Relaxed structures from a DFT study of Mg on In's site next to Se on P's site in InP (F-43m)

They can include metastable forms, forms that only their symmetry keeps from distorting, and reference structures, such as a clean host or a free molecule. Many lattices were held, and may come from another functional. Learned potentials proposed many of the starting structures, and made any amorphous part.

A supercell with the defect (255 In, 1 Mg and 256 P atoms, charge -1), relaxed in r2SCAN:
512
Lattice="0 0 23.6267 0 23.6271 0 -23.6271 0 0" pbc="T T T"
In -11.815 -0.001 0.001
In -5.907 0 0
In 0.001 -0.001 -0.001
In -20.673 2.95 -0.001
In -14.768 2.95 0.001
In -8.86 2.953 0
In -2.953 2.953 0
In -17.72 5.906 0
In -11.814 5.907 0
In -5.907 5.907 0
In 0 5.907 0
In -20.672 8.863 0.001
In -14.769 8.864 -0.001
In -8.86 8.86 0
In -2.953 8.86 0
In -17.72 11.828 0
In -11.815 11.815 -0.002
In -5.907 11.814 0
In 0.001 11.815 0.001
In -20.653 14.788 0.027
In -8.864 14.769 -0.001
In -2.95 14.768 0.001
In -23.613 17.72 0
Mg -17.718 17.72 0
In -11.828 17.72 0
In -5.907 17.72 0
In -14.787 20.654 0.027
In -8.863 20.672 0.001
In -2.95 20.673 -0.001
In -17.72 23.613 0
P -19.169 16.273 1.448
P -16.272 19.17 1.448
P -22.151 1.476 1.478
P -16.245 1.474 1.475
P -10.335 1.478 1.476
P -4.431 1.477 1.477
P -19.197 4.43 1.477
P -13.29 4.43 1.476
P -7.383 4.431 1.476
P -1.477 4.431 1.477
P -22.151 7.383 1.476
P -16.244 7.383 1.476
P -10.337 7.383 1.477
P -4.431 7.383 1.476
P -19.196 10.34 1.475
P -13.291 10.338 1.477
P -7.383 10.337 1.477
P -1.478 10.336 1.476
P -22.153 13.288 1.474
P -16.243 13.3 1.477
P -10.338 13.291 1.477
P -4.43 13.29 1.476
P -13.299 16.243 1.477
P -7.383 16.244 1.476
P -1.474 16.245 1.475
P -22.142 19.198 1.477
P -10.34 19.196 1.475
P -4.43 19.197 1.477
P -19.198 22.142 1.478
P -13.287 22.154 1.474
P -7.383 22.151 1.476
P -1.476 22.151 1.478
In -14.773 11.822 2.947
In -17.749 14.788 2.932
In -11.822 14.773 2.947
In -20.654 17.693 2.933
In -14.787 17.749 2.933
In -23.619 20.668 2.948
In -17.693 20.654 2.933
In -20.668 23.619 2.948
In -8.861 -0.001 2.953
In -2.952 -0.001 2.952
In -17.72 2.95 2.952
In -11.814 2.952 2.953
In -5.907 2.953 2.953
In 0.001 2.952 2.952
In -20.673 5.907 2.953
In -14.767 5.907 2.953
In -8.861 5.907 2.953
In -2.953 5.907 2.953
In -17.721 8.864 2.952
In -11.816 8.862 2.952
In -5.907 8.86 2.953
In 0.001 8.861 2.953
In -20.674 11.819 2.953
In -8.862 11.816 2.952
In -2.952 11.814 2.953
In -23.622 14.767 2.953
In -5.907 14.767 2.953
In -8.864 17.721 2.952
In -2.95 17.719 2.952
In -11.819 20.674 2.953
In -5.907 20.673 2.953
In -14.767 23.622 2.953
P -19.198 1.476 4.43
P -13.29 1.477 4.43
P -7.383 1.477 4.43
P -1.476 1.477 4.431
P -22.151 4.431 4.431
P -16.244 4.43 4.431
P -10.337 4.431 4.431
P -4.431 4.431 4.431
P -19.196 7.383 4.43
P -13.289 7.383 4.431
P -7.383 7.383 4.431
P -1.477 7.383 4.43
P -22.151 10.337 4.43
P -16.243 10.338 4.43
P -10.337 10.337 4.43
P -4.431 10.337 4.431
P -19.194 13.288 4.433
P -13.29 13.29 4.43
P -7.383 13.289 4.431
P -1.477 13.29 4.43
P -22.153 16.247 4.433
P -16.243 16.243 4.421
P -10.338 16.243 4.43
P -4.43 16.244 4.431
P -19.198 19.198 4.421
P -13.287 19.194 4.433
P -7.383 19.196 4.43
P -1.476 19.198 4.43
P -22.151 22.151 4.43
P -16.247 22.154 4.433
P -10.337 22.151 4.43
P -4.431 22.151 4.431
In -17.719 -0.001 5.906
In -11.814 -0.001 5.906
In -5.907 0 5.906
In -20.673 2.952 5.905
In -14.767 2.952 5.906
In -8.86 2.953 5.906
In -2.953 2.953 5.906
In -17.72 5.907 5.906
In -11.814 5.907 5.906
In -5.907 5.907 5.906
In 0 5.907 5.906
In -20.673 8.861 5.906
In -14.768 8.862 5.905
In -8.861 8.861 5.906
In -2.953 8.86 5.906
In -17.722 11.815 5.905
In -11.816 11.817 5.904
In -5.907 11.814 5.906
In 0.001 11.815 5.906
In -20.674 14.767 5.902
In -14.773 14.773 5.898
In -8.862 14.768 5.905
In -2.952 14.767 5.906
In -17.72 17.72 5.892
In -11.815 17.722 5.906
In -5.907 17.72 5.906
In 0.001 17.719 5.906
In -20.668 20.668 5.899
In -14.767 20.674 5.902
In -8.861 20.674 5.906
In -2.952 20.673 5.905
In -23.624 23.624 5.904
P -22.151 1.476 7.383
P -16.244 1.478 7.385
P -10.337 1.477 7.383
P -4.43 1.477 7.383
P -19.197 4.431 7.383
P -13.29 4.431 7.383
P -7.383 4.431 7.383
P -1.477 4.431 7.383
P -22.151 7.383 7.383
P -16.244 7.383 7.383
P -10.337 7.383 7.383
P -4.431 7.383 7.383
P -19.197 10.336 7.384
P -13.29 10.337 7.383
P -7.383 10.337 7.383
P -1.476 10.337 7.383
P -22.151 13.29 7.384
P -16.243 13.29 7.382
P -10.337 13.29 7.383
P -4.431 13.29 7.383
P -19.196 16.245 7.38
P -13.291 16.243 7.382
P -7.383 16.244 7.383
P -1.478 16.244 7.385
P -22.15 19.198 7.383
P -16.245 19.196 7.38
P -10.336 19.197 7.385
P -4.431 19.197 7.383
P -19.198 22.15 7.383
P -13.29 22.151 7.384
P -7.383 22.151 7.383
P -1.476 22.151 7.383
In -20.672 -0.002 8.858
In -14.767 -0.001 8.859
In -8.861 -0.001 8.86
In -2.953 -0.001 8.859
In -17.72 2.953 8.86
In -11.814 2.953 8.86
In -5.907 2.953 8.86
In 0.001 2.953 8.859
In -20.673 5.907 8.86
In -14.767 5.907 8.86
In -8.86 5.907 8.86
In -2.953 5.907 8.86
In -17.721 8.86 8.86
In -11.815 8.861 8.859
In -5.907 8.86 8.86
In 0.001 8.861 8.86
In -20.674 11.815 8.859
In -14.768 11.816 8.858
In -8.861 11.815 8.859
In -2.953 11.814 8.86
In -17.721 14.769 8.857
In -11.816 14.768 8.858
In -5.907 14.767 8.86
In 0.001 14.767 8.859
In -20.672 17.72 8.857
In -14.769 17.721 8.857
In -8.86 17.721 8.86
In -2.953 17.72 8.86
In -17.719 20.672 8.857
In -11.814 20.674 8.859
In -5.907 20.673 8.86
In 0.002 20.672 8.858
P -19.197 1.477 10.337
P -13.29 1.477 10.337
P -7.383 1.476 10.337
P -1.477 1.477 10.337
P -22.151 4.431 10.337
P -16.244 4.431 10.337
P -10.337 4.431 10.337
P -4.431 4.431 10.337
P -19.197 7.383 10.337
P -13.29 7.383 10.337
P -7.383 7.383 10.337
P -1.476 7.383 10.337
P -22.151 10.337 10.337
P -16.244 10.337 10.337
P -10.337 10.337 10.337
P -4.431 10.337 10.337
P -19.196 13.29 10.337
P -13.289 13.289 10.337
P -7.383 13.29 10.337
P -1.477 13.29 10.337
P -22.151 16.244 10.337
P -16.244 16.244 10.337
P -10.337 16.244 10.337
P -4.431 16.244 10.337
P -19.197 19.197 10.337
P -13.29 19.196 10.337
P -7.383 19.197 10.337
P -1.477 19.197 10.337
P -22.151 22.151 10.337
P -16.244 22.151 10.337
P -10.337 22.151 10.337
P -4.431 22.151 10.337
In -17.72 0 11.813
In -11.814 0 11.813
In -5.907 0 11.813
In 0 0 11.813
In -20.673 2.953 11.813
In -14.767 2.953 11.813
In -8.86 2.953 11.813
In -2.953 2.953 11.813
In -17.72 5.907 11.813
In -11.814 5.907 11.813
In -5.907 5.907 11.813
In 0 5.907 11.813
In -20.673 8.86 11.813
In -14.767 8.86 11.813
In -8.86 8.86 11.813
In -2.953 8.86 11.813
In -17.72 11.814 11.813
In -11.814 11.814 11.813
In -5.907 11.814 11.813
In 0 11.814 11.813
In -20.673 14.767 11.814
In -14.767 14.767 11.813
In -8.86 14.767 11.813
In -2.953 14.767 11.813
In -17.72 17.72 11.814
In -11.814 17.72 11.813
In -5.907 17.72 11.813
In 0 17.72 11.813
In -20.673 20.673 11.814
In -14.767 20.673 11.814
In -8.86 20.673 11.813
In -2.953 20.673 11.813
P -22.151 1.477 13.289
P -16.244 1.477 13.29
P -10.337 1.477 13.29
P -4.431 1.477 13.29
P -19.197 4.431 13.289
P -13.29 4.431 13.29
P -7.383 4.431 13.29
P -1.476 4.431 13.29
P -22.151 7.383 13.29
P -16.244 7.383 13.289
P -10.337 7.383 13.29
P -4.431 7.383 13.29
P -19.197 10.337 13.29
P -13.29 10.337 13.289
P -7.383 10.337 13.29
P -1.477 10.337 13.29
P -22.151 13.289 13.289
P -16.244 13.29 13.29
P -10.337 13.29 13.289
P -4.431 13.29 13.29
P -19.197 16.244 13.29
P -13.29 16.244 13.29
P -7.383 16.244 13.289
P -1.477 16.244 13.29
P -22.151 19.197 13.29
P -16.244 19.197 13.29
P -10.337 19.197 13.29
P -4.431 19.197 13.289
P -19.197 22.151 13.29
P -13.289 22.151 13.29
P -7.383 22.151 13.29
P -1.477 22.151 13.289
In -20.674 -0.001 14.768
In -14.768 -0.001 14.768
In -8.861 -0.001 14.767
In -2.953 0 14.767
In -17.721 2.953 14.767
In -11.814 2.953 14.767
In -5.907 2.953 14.767
In 0 2.953 14.767
In -20.673 5.907 14.767
In -14.767 5.907 14.767
In -8.86 5.907 14.767
In -2.953 5.907 14.767
In -17.72 8.86 14.767
In -11.814 8.86 14.767
In -5.907 8.86 14.767
In 0.001 8.861 14.767
In -20.673 11.815 14.768
In -14.767 11.814 14.768
In -8.86 11.814 14.767
In -2.953 11.814 14.767
In -17.72 14.768 14.77
In -11.814 14.767 14.768
In -5.907 14.767 14.767
In 0.001 14.768 14.768
In -20.673 17.721 14.77
In -14.768 17.72 14.77
In -8.86 17.72 14.767
In -2.953 17.721 14.767
In -17.721 20.673 14.77
In -11.815 20.673 14.768
In -5.907 20.673 14.767
In 0.001 20.674 14.768
P -19.196 1.478 16.242
P -13.289 1.477 16.244
P -7.383 1.477 16.243
P -1.476 1.476 16.244
P -22.151 4.431 16.243
P -16.244 4.431 16.243
P -10.337 4.431 16.243
P -4.431 4.431 16.244
P -19.197 7.383 16.243
P -13.29 7.383 16.243
P -7.383 7.383 16.244
P -1.477 7.383 16.243
P -22.151 10.337 16.244
P -16.244 10.335 16.242
P -10.337 10.337 16.244
P -4.431 10.337 16.243
P -19.198 13.29 16.244
P -13.29 13.29 16.243
P -7.383 13.29 16.243
P -1.477 13.289 16.244
P -22.151 16.243 16.244
P -16.245 16.245 16.246
P -10.335 16.244 16.242
P -4.431 16.244 16.243
P -19.196 19.196 16.246
P -13.29 19.198 16.244
P -7.383 19.197 16.243
P -1.478 19.196 16.242
P -22.151 22.151 16.243
P -16.243 22.151 16.244
P -10.337 22.151 16.244
P -4.431 22.151 16.243
In -17.722 -0.001 17.721
In -5.907 0 17.72
In 0.001 -0.001 17.721
In -20.674 2.952 17.721
In -14.768 2.952 17.721
In -8.861 2.953 17.721
In -2.953 2.953 17.72
In -17.72 5.907 17.72
In -11.814 5.907 17.72
In -5.907 5.907 17.72
In 0 5.907 17.72
In -20.672 8.862 17.722
In -14.767 8.861 17.721
In -8.861 8.861 17.721
In -2.953 8.861 17.721
In -23.624 11.816 17.723
In -17.719 11.815 17.721
In -11.814 11.814 17.721
In -5.907 11.814 17.72
In -20.668 14.772 17.728
In -14.767 14.767 17.725
In -8.861 14.767 17.721
In -2.952 14.768 17.721
In -17.72 17.72 17.734
In -11.815 17.719 17.721
In -5.907 17.72 17.72
In 0.001 17.722 17.721
In -20.673 20.673 17.725
In -14.772 20.668 17.728
In -8.862 20.672 17.722
In -2.952 20.674 17.721
In -11.816 23.624 17.723
P -22.151 1.477 19.196
P -16.243 1.476 19.196
P -10.337 1.476 19.196
P -4.431 1.477 19.196
P -19.197 4.43 19.196
P -13.289 4.431 19.196
P -7.383 4.431 19.196
P -1.477 4.431 19.196
P -22.151 7.383 19.196
P -16.244 7.383 19.196
P -10.337 7.383 19.196
P -4.431 7.383 19.196
P -19.198 10.338 19.197
P -13.29 10.337 19.196
P -7.383 10.337 19.196
P -1.476 10.337 19.196
P -22.151 13.29 19.196
P -16.247 13.287 19.194
P -10.337 13.29 19.196
P -4.431 13.289 19.196
P -19.198 16.243 19.205
P -13.287 16.247 19.193
P -7.383 16.244 19.196
P -1.476 16.243 19.196
P -22.153 19.194 19.194
P -16.243 19.198 19.205
P -10.338 19.198 19.197
P -4.43 19.197 19.196
P -19.194 22.153 19.194
P -13.29 22.151 19.196
P -7.383 22.151 19.196
P -1.477 22.151 19.196
In -8.862 -0.002 20.675
In -2.952 -0.001 20.673
In -17.721 2.95 20.675
In -11.815 2.952 20.674
In -5.907 2.953 20.674
In 0.001 2.952 20.673
In -20.673 5.907 20.674
In -14.767 5.907 20.674
In -8.86 5.907 20.674
In -2.953 5.907 20.674
In -17.72 8.863 20.675
In -11.814 8.861 20.674
In -5.907 8.86 20.674
In 0.002 8.862 20.675
In -20.668 11.821 20.679
In -14.767 11.819 20.673
In -8.861 11.814 20.674
In -2.952 11.815 20.674
In -23.619 14.772 20.679
In -17.693 14.787 20.693
In -11.819 14.767 20.673
In -5.907 14.767 20.674
In -20.653 17.748 20.694
In -14.787 17.693 20.693
In -8.863 17.72 20.675
In -2.95 17.721 20.675
In -23.622 20.673 20.674
In -17.747 20.653 20.694
In -11.821 20.668 20.679
In -5.907 20.673 20.674
In -20.673 23.622 20.674
In -14.772 23.62 20.679
P -13.29 1.476 22.149
P -22.15 10.338 22.149
P -19.198 13.299 22.149
P -1.476 13.29 22.149
P -22.142 16.243 22.149
P -13.299 19.198 22.149
P -16.243 22.142 22.149
P -10.338 22.15 22.149
P -19.196 1.474 22.151
P -7.383 1.477 22.15
P -1.478 1.478 22.151
P -22.151 4.43 22.15
P -16.244 4.43 22.15
P -10.337 4.431 22.15
P -4.431 4.431 22.15
P -19.197 7.383 22.15
P -13.29 7.383 22.151
P -7.383 7.383 22.15
P -1.477 7.383 22.15
P -16.245 10.34 22.151
P -10.336 10.336 22.15
P -4.431 10.337 22.15
P -13.287 13.287 22.153
P -7.383 13.29 22.151
P -10.34 16.245 22.151
P -4.43 16.244 22.15
P -16.272 16.272 22.177
P -19.168 19.168 22.179
P -7.383 19.197 22.15
P -1.474 19.196 22.151
P -22.153 22.153 22.153
P -4.43 22.151 22.15
In -14.787 14.787 23.599
In -20.653 20.653 23.599

A supercell with the defect (256 In, 255 P and 1 Se atoms, charge +1), relaxed in r2SCAN:
512
Lattice="0 0 23.6267 0 23.6271 0 -23.6271 0 0" pbc="T T T"
In -17.717 0.003 -0.002
In -11.814 0 0
In -5.909 0.004 0
In -20.673 2.954 -0.001
In -14.767 2.954 0
In -8.861 2.954 0
In -2.953 2.955 0
In -17.72 5.906 0
In -11.814 5.906 0
In -5.907 5.906 0
In 0 5.905 0
In -20.672 8.856 0
In -14.766 8.86 0
In -8.863 8.857 -0.002
In -17.716 11.811 0
In -11.815 11.813 0
In -0.001 11.791 0.002
In -20.653 14.767 0.002
In -14.766 14.767 0
In -11.815 17.72 0
In -5.931 17.719 0.001
In -14.766 20.675 -0.001
In -8.864 20.676 0
In -2.952 20.694 0.001
P -22.15 1.477 1.477
P -16.244 1.477 1.477
P -10.337 1.476 1.476
P -4.431 1.477 1.476
P -19.197 4.43 1.476
P -13.29 4.431 1.476
P -7.383 4.43 1.476
P -1.476 4.43 1.476
P -22.151 7.383 1.476
P -16.244 7.383 1.476
P -10.337 7.383 1.477
P -4.431 7.383 1.477
P -19.195 10.335 1.474
P -13.29 10.338 1.476
P -7.386 10.334 1.479
P -1.477 10.329 1.477
P -22.14 13.279 1.459
P -16.244 13.289 1.476
P -10.337 13.29 1.477
P -4.441 13.279 1.493
P -19.188 16.244 1.476
P -13.29 16.244 1.476
P -7.392 16.243 1.477
Se -1.476 16.246 1.475
P -22.138 19.209 1.495
P -16.244 19.197 1.477
P -10.337 19.197 1.476
P -4.442 19.208 1.458
P -19.194 22.153 1.479
P -13.29 22.15 1.476
P -7.385 22.153 1.474
P -1.476 22.159 1.476
In -20.672 0.004 2.953
In -14.766 0 2.953
In -8.863 0.003 2.955
In -2.957 0.006 2.957
In -17.72 2.954 2.953
In -11.814 2.954 2.954
In -5.908 2.954 2.954
In 0 2.954 2.954
In -20.673 5.906 2.954
In -14.767 5.906 2.954
In -8.861 5.906 2.953
In -2.953 5.905 2.953
In -23.624 8.854 2.957
In -17.718 8.857 2.956
In -11.814 8.86 2.953
In -5.908 8.856 2.953
In -20.664 11.803 2.958
In -14.766 11.812 2.954
In -8.864 11.812 2.953
In -2.952 11.795 2.952
In -23.535 14.675 3.045
In -17.714 14.763 2.957
In -11.815 14.767 2.953
In -5.925 14.768 2.952
In -20.653 17.718 2.953
In -14.766 17.72 2.953
In -8.866 17.724 2.957
In -3.047 17.815 3.046
In -17.716 20.676 2.954
In -11.815 20.674 2.954
In -5.917 20.684 2.957
In -0.002 20.694 2.952
P -19.196 1.477 4.431
P -13.29 1.476 4.43
P -7.383 1.476 4.43
P -1.476 1.477 4.431
P -22.151 4.43 4.43
P -16.244 4.43 4.43
P -10.337 4.43 4.43
P -4.43 4.43 4.43
P -19.197 7.383 4.43
P -13.29 7.383 4.43
P -7.383 7.383 4.431
P -1.477 7.383 4.43
P -22.151 10.337 4.43
P -16.244 10.338 4.43
P -10.337 10.337 4.431
P -4.432 10.335 4.432
P -19.197 13.29 4.43
P -13.29 13.29 4.43
P -7.385 13.288 4.432
P -1.493 13.279 4.441
P -16.244 16.244 4.431
P -10.337 16.243 4.431
P -4.442 16.227 4.442
P -22.14 16.261 4.442
P -19.195 19.199 4.433
P -13.29 19.196 4.43
P -7.383 19.196 4.43
P -1.459 19.208 4.442
P -22.149 22.153 4.433
P -16.244 22.151 4.431
P -10.337 22.15 4.43
P -4.43 22.15 4.43
In -17.719 0.001 5.908
In -11.814 0.001 5.907
In -5.91 0.003 5.91
In 0 0.004 5.909
In -20.673 2.954 5.907
In -14.767 2.954 5.907
In -8.861 2.954 5.908
In -2.954 2.954 5.908
In -17.72 5.906 5.907
In -11.814 5.907 5.907
In -5.907 5.906 5.907
In 0 5.906 5.907
In -20.671 8.857 5.909
In -14.766 8.859 5.908
In -8.861 8.859 5.908
In -2.953 8.856 5.908
In -23.621 11.801 5.92
In -17.718 11.811 5.91
In -11.814 11.813 5.907
In -5.909 11.811 5.909
In -20.664 14.762 5.917
In -14.766 14.766 5.908
In -8.864 14.767 5.908
In -2.952 14.768 5.925
In -17.716 17.72 5.909
In -11.815 17.721 5.907
In -5.92 17.726 5.92
In -0.001 17.719 5.93
In -20.671 20.676 5.909
In -14.766 20.674 5.907
In -8.863 20.676 5.909
In -2.958 20.684 5.917
P -22.15 1.477 7.384
P -16.244 1.476 7.383
P -10.337 1.476 7.383
P -4.43 1.476 7.383
P -19.197 4.431 7.383
P -13.29 4.43 7.383
P -7.383 4.431 7.383
P -1.476 4.43 7.383
P -22.151 7.383 7.382
P -16.244 7.383 7.383
P -10.337 7.383 7.383
P -4.431 7.383 7.383
P -19.197 10.337 7.383
P -13.29 10.338 7.383
P -7.383 10.337 7.383
P -1.479 10.334 7.386
P -22.151 13.29 7.383
P -16.244 13.29 7.383
P -10.337 13.289 7.383
P -4.432 13.288 7.385
P -19.195 16.246 7.385
P -13.29 16.244 7.383
P -7.386 16.241 7.386
P -1.477 16.243 7.391
P -22.148 19.199 7.386
P -16.244 19.197 7.384
P -10.337 19.196 7.382
P -4.43 19.196 7.383
P -19.197 22.151 7.383
P -13.29 22.151 7.383
P -7.383 22.151 7.383
P -1.474 22.153 7.385
In -20.673 0.001 8.861
In -14.766 0 8.86
In -8.862 0.001 8.861
In -2.955 0.003 8.863
In -17.72 2.954 8.86
In -11.814 2.954 8.86
In -5.908 2.954 8.861
In 0 2.954 8.861
In -20.673 5.906 8.861
In -14.767 5.907 8.86
In -8.86 5.906 8.86
In -2.953 5.906 8.86
In -17.719 8.859 8.862
In -11.814 8.86 8.86
In -5.908 8.859 8.861
In 0.002 8.857 8.863
In -20.671 11.811 8.863
In -14.766 11.813 8.861
In -8.861 11.813 8.861
In -2.953 11.812 8.864
In -23.624 14.763 8.866
In -17.718 14.765 8.863
In -11.814 14.767 8.861
In -5.908 14.767 8.864
In -20.672 17.72 8.864
In -14.766 17.72 8.861
In -8.863 17.722 8.863
In -2.957 17.724 8.866
In -17.719 20.675 8.861
In -11.814 20.674 8.861
In -5.909 20.676 8.863
In 0 20.676 8.864
P -19.197 1.476 10.337
P -13.29 1.476 10.337
P -7.383 1.476 10.337
P -1.476 1.476 10.337
P -22.151 4.43 10.337
P -16.244 4.431 10.337
P -10.337 4.43 10.337
P -4.43 4.43 10.337
P -19.197 7.383 10.337
P -13.29 7.383 10.337
P -7.383 7.383 10.337
P -1.477 7.383 10.337
P -22.151 10.338 10.337
P -16.244 10.338 10.337
P -10.337 10.337 10.337
P -4.431 10.337 10.337
P -19.197 13.29 10.337
P -13.29 13.29 10.337
P -7.383 13.289 10.337
P -1.477 13.29 10.337
P -22.151 16.244 10.337
P -16.244 16.244 10.337
P -10.337 16.244 10.337
P -4.431 16.243 10.337
P -19.196 19.197 10.337
P -13.29 19.197 10.337
P -7.383 19.196 10.337
P -1.476 19.197 10.337
P -22.15 22.151 10.337
P -16.244 22.151 10.337
P -10.337 22.15 10.337
P -4.43 22.15 10.337
In -17.72 0 11.814
In -11.814 0 11.814
In -5.907 0.001 11.814
In 0 0 11.814
In -20.673 2.954 11.814
In -14.767 2.954 11.813
In -8.86 2.954 11.814
In -2.954 2.954 11.814
In -17.72 5.907 11.814
In -11.814 5.907 11.813
In -5.907 5.907 11.814
In 0 5.906 11.814
In -20.673 8.86 11.814
In -14.767 8.86 11.814
In -8.86 8.86 11.814
In -2.953 8.86 11.814
In -17.72 11.813 11.814
In -11.814 11.813 11.814
In -5.907 11.813 11.814
In 0 11.813 11.814
In -20.673 14.767 11.815
In -14.767 14.767 11.814
In -8.861 14.767 11.814
In -2.953 14.767 11.815
In -17.72 17.72 11.814
In -11.814 17.721 11.814
In -5.907 17.721 11.814
In 0 17.72 11.815
In -20.673 20.674 11.814
In -14.767 20.674 11.814
In -8.861 20.674 11.814
In -2.954 20.674 11.814
P -22.151 1.476 13.29
P -16.244 1.476 13.29
P -10.337 1.476 13.29
P -4.43 1.476 13.29
P -19.197 4.43 13.29
P -13.29 4.43 13.29
P -7.383 4.43 13.29
P -1.476 4.43 13.29
P -22.151 7.383 13.29
P -16.244 7.383 13.29
P -10.337 7.383 13.29
P -4.43 7.383 13.29
P -19.197 10.337 13.29
P -13.29 10.337 13.29
P -7.383 10.338 13.29
P -1.476 10.338 13.29
P -22.151 13.29 13.29
P -16.244 13.29 13.29
P -10.337 13.29 13.29
P -4.43 13.29 13.29
P -19.197 16.244 13.29
P -13.29 16.244 13.29
P -7.383 16.244 13.29
P -1.476 16.244 13.29
P -22.151 19.196 13.29
P -16.244 19.197 13.29
P -10.337 19.197 13.29
P -4.43 19.196 13.29
P -19.197 22.151 13.29
P -13.29 22.151 13.29
P -7.383 22.151 13.29
P -1.476 22.15 13.29
In -20.673 0.001 14.766
In -14.767 0 14.766
In -8.861 0 14.766
In -2.953 0.001 14.766
In -17.72 2.954 14.766
In -11.814 2.954 14.767
In -5.907 2.954 14.767
In 0 2.954 14.766
In -20.673 5.907 14.766
In -14.767 5.907 14.767
In -8.861 5.907 14.767
In -2.954 5.906 14.766
In -17.72 8.86 14.766
In -11.814 8.86 14.767
In -5.908 8.859 14.766
In 0 8.86 14.766
In -20.673 11.813 14.766
In -14.767 11.813 14.767
In -8.861 11.813 14.766
In -2.954 11.813 14.766
In -17.72 14.767 14.766
In -11.814 14.767 14.766
In -5.908 14.766 14.766
In 0 14.767 14.766
In -20.673 17.721 14.766
In -14.767 17.721 14.766
In -8.861 17.72 14.766
In -2.953 17.72 14.766
In -17.72 20.675 14.766
In -11.814 20.674 14.766
In -5.907 20.674 14.766
In 0.001 20.675 14.766
P -19.197 1.476 16.244
P -13.29 1.476 16.244
P -7.383 1.476 16.244
P -1.477 1.477 16.244
P -22.151 4.43 16.244
P -16.244 4.43 16.244
P -10.337 4.431 16.244
P -4.43 4.431 16.244
P -19.197 7.383 16.244
P -13.29 7.383 16.244
P -7.383 7.383 16.244
P -1.476 7.383 16.244
P -22.15 10.337 16.243
P -16.244 10.337 16.244
P -10.337 10.338 16.244
P -4.43 10.338 16.244
P -19.196 13.289 16.243
P -13.29 13.29 16.244
P -7.383 13.29 16.244
P -1.476 13.289 16.243
P -22.15 16.243 16.243
P -16.244 16.244 16.243
P -10.337 16.244 16.244
P -4.431 16.245 16.243
P -19.197 19.197 16.244
P -13.29 19.197 16.244
P -7.384 19.198 16.243
P -1.477 19.197 16.243
P -22.151 22.15 16.244
P -16.244 22.151 16.244
P -10.337 22.151 16.244
P -4.431 22.151 16.243
In -17.719 0.001 17.719
In -11.814 0 17.72
In -5.908 0.001 17.719
In 0.002 0.003 17.717
In -20.673 2.954 17.719
In -14.767 2.954 17.72
In -8.861 2.954 17.72
In -2.953 2.954 17.72
In -17.72 5.906 17.72
In -11.814 5.907 17.72
In -5.907 5.906 17.72
In 0 5.906 17.72
In -20.673 8.859 17.719
In -14.766 8.86 17.72
In -8.862 8.859 17.719
In -2.955 8.857 17.717
In -17.719 11.812 17.719
In -11.814 11.813 17.719
In -5.91 11.811 17.717
In 0 11.811 17.716
In -20.672 14.767 17.716
In -14.766 14.767 17.72
In -8.863 14.765 17.717
In -2.957 14.763 17.714
In -23.623 17.724 17.712
In -17.717 17.722 17.717
In -11.814 17.72 17.72
In -5.909 17.72 17.716
In -20.671 20.677 17.717
In -14.766 20.675 17.719
In -8.861 20.675 17.719
In -2.953 20.676 17.716
P -22.151 1.476 19.197
P -16.244 1.476 19.197
P -10.337 1.476 19.196
P -4.431 1.477 19.196
P -19.197 4.431 19.197
P -13.29 4.43 19.197
P -7.383 4.431 19.197
P -1.476 4.43 19.197
P -22.15 7.383 19.196
P -16.244 7.383 19.196
P -10.337 7.383 19.197
P -4.43 7.383 19.197
P -19.197 10.337 19.196
P -13.29 10.337 19.197
P -7.383 10.337 19.196
P -1.474 10.335 19.194
P -22.149 13.288 19.194
P -16.244 13.289 19.196
P -10.337 13.29 19.197
P -4.43 13.29 19.197
P -19.194 16.242 19.194
P -13.29 16.244 19.197
P -7.385 16.246 19.194
P -1.476 16.244 19.188
P -22.151 19.196 19.196
P -16.244 19.197 19.197
P -10.338 19.197 19.196
P -4.433 19.199 19.194
P -19.197 22.151 19.196
P -13.29 22.151 19.197
P -7.383 22.151 19.196
P -1.479 22.153 19.194
In -20.671 0.003 20.671
In -14.766 0.001 20.673
In -8.861 0.001 20.672
In -2.953 0.004 20.671
In -17.72 2.954 20.673
In -11.814 2.954 20.673
In -5.907 2.954 20.673
In 0.001 2.955 20.672
In -20.673 5.906 20.673
In -14.767 5.907 20.673
In -8.861 5.906 20.673
In -2.954 5.906 20.673
In -17.719 8.859 20.672
In -11.814 8.86 20.673
In -5.909 8.858 20.671
In 0 8.856 20.672
In -20.671 11.811 20.671
In -14.766 11.813 20.673
In -8.863 11.811 20.671
In -2.957 11.803 20.663
In -17.716 14.767 20.672
In -11.815 14.767 20.673
In -5.917 14.763 20.663
In -0.002 14.768 20.653
In -20.663 17.725 20.662
In -14.766 17.721 20.672
In -8.864 17.72 20.671
In -2.952 17.719 20.653
In -23.622 20.685 20.662
In -17.718 20.677 20.671
In -11.814 20.674 20.673
In -5.909 20.676 20.671
P -7.384 1.477 22.149
P -1.477 1.477 22.15
P -19.196 7.383 22.15
P -22.148 10.335 22.148
P -16.244 10.337 22.15
P -19.195 13.287 22.148
P -1.459 13.279 22.139
P -22.138 16.225 22.138
P -16.244 16.243 22.15
P -4.442 16.262 22.139
P -7.386 19.2 22.148
P -1.494 19.209 22.138
P -10.338 22.151 22.15
P -4.433 22.153 22.148
P -19.197 1.476 22.151
P -13.29 1.476 22.151
P -22.151 4.43 22.151
P -16.244 4.43 22.151
P -10.337 4.431 22.151
P -4.43 4.43 22.151
P -13.29 7.383 22.151
P -7.383 7.383 22.151
P -1.476 7.383 22.15
P -10.337 10.338 22.151
P -4.43 10.338 22.151
P -13.29 13.29 22.151
P -7.383 13.29 22.151
P -10.337 16.244 22.15
P -19.197 19.196 22.151
P -13.29 19.196 22.151
P -22.151 22.151 22.151
P -16.244 22.15 22.15
In -3.047 14.674 23.532
In -23.531 17.815 23.532
In -23.623 0.008 23.623
In -2.957 8.855 23.623
In -5.92 11.801 23.621
In -8.866 14.763 23.623
In -17.713 17.724 23.623
In -20.663 20.685 23.622
